{"formula": "exchange reaction TaH₂(CH₃)Cl₂(g) + BH₃(g) → TaH₃Cl₂(g) + BH₂CH₃(g)", "xc": "PBE0-D3(BJ)//ωB97X-D3(BJ)", "remark": "not checked against measurements", "H(products) − H(reactants) at 298 K [kJ/mol]": -18.6}
{"formula": "exchange reaction Hf(CH₃)Cl₃(g) + Al(CH₃)₃(g) → Hf(CH₃)₂Cl₂(g) + Al(CH₃)₂Cl(g)", "xc": "PBE0-D3(BJ)//ωB97X-D3(BJ)", "remark": "not checked against measurements", "H(products) − H(reactants) at 298 K [kJ/mol]": 24.5}
{"formula": "the gas-phase ligand exchange WOF4 + GeH4 → WH(O)F3 + GeH3F", "xc": "PBE0-D3(BJ)//ωB97X-D3(BJ)", "remark": "not checked against measurements", "H(products) − H(reactants) at 298 K [kJ/mol]": 81.1}
{"formula": "exchange reaction SiBr₄(g) + SiH₂I₂(g) → SiBr₃I(g) + SiH₂BrI(g)", "xc": "PBE0-D3(BJ)//ωB97X-D3(BJ)", "remark": "not checked against measurements", "H(products) − H(reactants) at 298 K [kJ/mol]": 1.3}
{"formula": "gas-phase abstraction Ru(acac)2(CO)2 + OH → Ru(CH3C(O)CHC(CH2)O)(acac)(CO)2 + H2O", "case": "acac: acetylacetonate", "xc": "r2SCAN-D4//ωB97X-D3(BJ)", "remark": "the same calculation in ωB97M-V missed its lab check on transition metals' reaction enthalpies", "H(products) − H(reactants) at 298 K [kJ/mol]": -106.2}
{"formula": "gas-phase conversion of RhClF₅ to RhCl₂F₄ via protonolysis by HCl with release of HF", "xc": "PBE0-D3(BJ)//ωB97X-D3(BJ)", "remark": "the same calculation in ωB97M-V missed its lab check on transition metals' reaction enthalpies; a species has a lower, rearranged form", "H(products) − H(reactants) at 298 K [kJ/mol]": -92.5}
{"formula": "the gas-phase protolysis Cu(hfac)(vtms) + H2O2 → Cu(vtms)(OOH) + Hhfac", "case": "Hhfac: hexafluoroacetylacetone (enol), hfac: hexafluoroacetylacetonate, vtms: vinyltrimethylsilane, SiC5H12", "xc": "r2SCAN-D4//ωB97X-D3(BJ)", "remark": "the same calculation in ωB97M-V missed its lab check on transition metals' reaction enthalpies", "H(products) − H(reactants) at 298 K [kJ/mol]": 120.7}
{"formula": "gas-phase CH₄ activation by IrCl₃ through oxidative addition to yield IrH(CH₃)Cl₃", "xc": "PBE0-D3(BJ)//ωB97X-D3(BJ)", "remark": "the same calculation in ωB97M-V missed its lab check on transition metals' reaction enthalpies; a species has a lower, rearranged form; strong spin-orbit coupling is left out", "H(products) − H(reactants) at 298 K [kJ/mol]": 6.5}